First-principles data

According to LDA, orthorhombic Fe1 Ni2 Pt1 (space group Pmmm) (+1.2% (001) biaxial strain) has a volume of 11.8 Å³/atom.